First-principles data

With HSE06 on r2SCAN geometries, we obtain for an In atom (bonded to 6 O; 3.18 Å from the defect) at an O vacancy holding two H (charge 0; as two H on metals; the missing O was bonded to 4 In; nearest metals In at 1.9 Å, In at 2.1 Å, In at 2.4 Å, In at 2.6 Å and In at 3.4 Å) in amorphous In-Zn mixed oxide with a molar In-to-Zn ratio of 2:1 (remark: such values missed their lab check, which had only other elements; a learned potential made the glass) a quadrupole coupling C_Q of ¹¹⁵In of -148 MHz. With LAK on r2SCAN geometries, we obtain for an In atom (bonded to 6 O; 3.22 Å from the defect) at an O vacancy (charge 0; the missing O was bonded to 2 In and 1 Ga; nearest metals Ga at 1.7 Å, In at 1.9 Å, In at 2.4 Å, In at 3.0 Å and Ga at 3.1 Å) in amorphous In-Ga mixed oxide with a molar In-to-Ga ratio of 2:1 (remark: such values missed their lab check, which had only other elements; a learned potential made the glass; the sign means little, as η is near 1) a quadrupole coupling C_Q of ¹¹⁵In of -230 MHz.